{"compound": "Ta_Rh in Rh(111) (site depth 2.2 Å)", "method": "rev-vdW-DF2", "signed vertical distance of Ta above the clean slab's top atoms [Å]": -2.07, "distance of Ta from the ideal lattice position [Å]": 0.08, "shortest Ta–Rh distance [Å]": 2.63, "partial charge on Ta from Bader analysis [e]": 1.50, "maximal displacement magnitude among host atoms [Å]": 0.06}
{"compound": "Ta_Pt in Pt(111) (site depth 2.3 Å)", "method": "rev-vdW-DF2", "signed vertical distance of Ta above the clean slab's top atoms [Å]": -2.18, "distance of Ta from the ideal lattice position [Å]": 0.12, "shortest Ta–Pt distance [Å]": 2.72, "partial charge on Ta from Bader analysis [e]": 1.76, "maximal displacement magnitude among host atoms [Å]": 0.06}
{"compound": "stepped Mo(321) with one Mo atom at a depth of 2.3 Å replaced by Ta", "method": "rev-vdW-DF2", "signed vertical distance of Ta above the clean slab's top atoms [Å]": -2.33, "distance of Ta from the ideal lattice position [Å]": 0.00, "shortest Ta–Mo distance [Å]": 2.61, "partial charge on Ta from Bader analysis [e]": 0.64, "maximal displacement magnitude among host atoms [Å]": 0.10}
{"compound": "Ta-substituted W(100) (one host atom replaced in the top layer)", "method": "rev-vdW-DF2", "remark": "a whole plane shifted sideways, so it may depend on the slab's size", "signed vertical distance of Ta above the clean slab's top atoms [Å]": 0.11, "distance of Ta from the ideal lattice position [Å]": 0.47, "shortest Ta–W distance [Å]": 2.60, "partial charge on Ta from Bader analysis [e]": 0.47, "maximal displacement magnitude among host atoms [Å]": 0.51}
{"compound": "Ta_Ti defect 1.3 Å beneath the Al-terminated (110) surface of Al₃Ti", "method": "rev-vdW-DF2", "signed vertical distance of Ta above the clean slab's top atoms [Å]": -1.28, "distance of Ta from the ideal lattice position [Å]": 0.03, "shortest Ta–Al distance [Å]": 2.71, "partial charge on Ta from Bader analysis [e]": -0.56, "maximal displacement magnitude among host atoms [Å]": 0.03}
{"compound": "Ta in place of one Si atom in the top plane of the Si-terminated C54-TiSi2(111) surface", "system": "axes a < b < c", "method": "rev-vdW-DF2", "remark": "the clean surface is partly reconstructed", "signed vertical distance of Ta above the clean slab's top atoms [Å]": 0.08, "distance of Ta from the ideal lattice position [Å]": 0.29, "shortest Ta–Si distance [Å]": 2.48, "shortest Ta–Ti distance [Å]": 2.57, "partial charge on Ta from Bader analysis [e]": 0.04, "maximal displacement magnitude among host atoms [Å]": 0.21}
{"compound": "Ta_Mo defect at a depth of 0.1 Å in Mo/Si-terminated tetragonal MoSi₂(110)", "method": "rev-vdW-DF2", "signed vertical distance of Ta above the clean slab's top atoms [Å]": 0.06, "distance of Ta from the ideal lattice position [Å]": 0.16, "shortest Ta–Si distance [Å]": 2.64, "partial charge on Ta from Bader analysis [e]": 0.72, "maximal displacement magnitude among host atoms [Å]": 0.06}
{"compound": "Ta_Ni defect 3.8 Å beneath the Si-terminated (111) surface of NiSi₂", "method": "rev-vdW-DF2", "remark": "a whole plane shifted sideways, so it may depend on the slab's size", "signed vertical distance of Ta above the clean slab's top atoms [Å]": -3.56, "distance of Ta from the ideal lattice position [Å]": 0.25, "shortest Ta–Si distance [Å]": 2.51, "partial charge on Ta from Bader analysis [e]": 0.65, "maximal displacement magnitude among host atoms [Å]": 0.62}